crystal & symmetry & system & theory & remark & result & experiment \\
\hline
Cd3Ga2GeO8 & Cm & neutral Cd vacancy (site 3 of 3), 28-atom cell & PBEsol & - & total magnetization of the cell 2 Bohr magnetons; largest local spin magnetic moment μ$_{spin}$ 0.331 Bohr magnetons & - \\
YAlGeO$_5$ & #55 & gallium-on-germanium substitution ($\mathrm{Ga_{Ge}}$), 1 out of 4 & PBEsol & - & total magnetization of the cell 0.971 Bohr magnetons; largest local spin magnetic moment μ$_{spin}$ 0.145 Bohr magnetons & - \\
Cu$_2$Si & #189 & - & PBEsol & - & ΔH$_f$ 0.0 eV per atom & - \\
TiAu$_9$ & #12 & - & LDA & doubtful: it includes the strain energy of another functional's geometry & ΔH$_f$ -0.1 eV per atom & - \\
HfAuCuZn & F-43m & (110) surface, 6.7 Å film & LDA & doubtful: it includes the strain energy of another functional's geometry & surface energy σ 2.2 J/m2 & - \\
Sr$_2$Pd$_6$Ga & #12 & - & PBEsol & - & S-wave velocity of the polycrystalline material 2.046 km/s; Debye temperature from elastic constants 258.2 K & - \\
Mg$_5$Y$_6$Bi & #71 & neutral vacancy on the yttrium sublattice ($\mathrm{V_{Y}}$) (next to 2 Bi, 6 Mg and 6 Y), 24-site supercell & r2SCAN & - & DOS near E$_F$ (about ±0.4 eV) 0.818 states/eV per atom & - \\
AlB2-type CrB$_2$ & - & (11$\bar{2}$0) face, film 5.9 angstroms in thickness & r2SCAN+rVV10 & doubtful: it includes the strain energy of another functional's geometry & surface energy σ 3.2 J/m2 & - \\
CaBi & #194 & (10$\bar{1}$0) face, film 4.2 angstroms in thickness & HSE06 & - & E$_{vac}$ − E$_{VBM}$ 2.9 eV & - \\
Ru$_3$Pt$_5$Al$_8$ & #221 & - & r2SCAN & - & enthalpy of mixing ΔH$_{mix}$ from the Pm$\bar{3}$m end members RuAl and PtAl -81.30 meV/atom & - \\
Ca$_3$YNi$_8$ & #8 & neutral vacancy on the calcium sublattice ($\mathrm{V_{Ca}}$) (next to 3 Ca, 12 Ni and 1 Y), 36-site supercell & SOGGA & doubtful: the average over energy may be far from the value at the Fermi level itself, and can even change the other way & DOS near E$_F$ (about ±0.4 eV) 0.886 states/eV per atom & - \\
Hf$_3$Zr$_6$N & #36 & - & SevenNet-0 (machine-learned potential) & - & ΔH$_f$ -0.4 eV per atom & - \\
TiCoNiZn & #119 & (100) face, film 7.7 angstroms in thickness & r2SCAN+rVV10 & - & DOS near E$_F$ (about ±0.2 eV) 0.744 states/eV per atom & - \\
SrMgZnSb$_2$O$_8$ & #143 & - & PBEsol & - & average volume per atom 17 Å3/atom & - \\
Ba$_2$N & #166 & - & PBEsol & - & lattice parameter a 3.950 angstrom; lattice parameter c 22.49 angstrom; theoretical density 4.732 g/cm³; mean distance to the closest neighbouring atom 2.723 angstrom; smallest interatomic separation 2.723 angstrom & a = 4.029, c = 22.425 Å (293 K) \\
LaY$_5$Ir$_2$O$_{14}$ & #12 & - & SevenNet-0 (machine-learned potential) & doubtful: the cell and its end members may not have kept one structure & enthalpy of mixing ΔH$_{mix}$ from the Cmcm end members La$_3$IrO$_7$ and Y$_3$IrO$_7$ -13.36 meV/atom & - \\
CaLa$_2$Ag$_6$ & #191 & (10$\bar{1}$0) face, film 7.1 angstroms in thickness & HSE06 & doubtful: it includes the strain energy of another functional's geometry & surface energy σ 0.9 J/m2 & - \\
Sc$_5$SnBi$_4$ & #87 & (100) face, film 9.4 angstroms in thickness & LDA & - & work function 4.5 eV & - \\
TiRuFeAl & #216 & (110) face, film 4.2 angstroms in thickness & LDA & - & DOS near E$_F$ (about ±0.2 eV) 1.024 states/eV per atom; DOS spin polarization near E$_F$ -54.95 %; largest local spin magnetic moment μ$_{spin}$ 1.693 Bohr magnetons & - \\
HfZr$_5$N$_5$ & #12 & - & PBEsol & - & theoretical bandgap energy 0.0 eV & - \\
Sr$_3$Pt & #167 & - & PBEsol & - & average volume per atom 41 Å3/atom & - \\
V5S8 & C2/m & - & SCAN+rVV10 & doubtful: it includes the strain energy of another functional's geometry & ΔH$_f$ -1.2 eV per atom & - \\
clinopyroxene NaFeGe$_2$O$_6$ & - & (110) face, film 13.1 angstroms in thickness & r2SCAN & not the ground state & CBM depth below vacuum 5.2 eV & - \\
Ag$_5$Pb$_2$O$_6$ & #162 & aluminum-on-lead substitution ($\mathrm{Al_{Pb}}$), 1 out of 4 & BLYP & - & DOS near E$_F$ (about ±0.4 eV) 0.074 states/eV per atom & - \\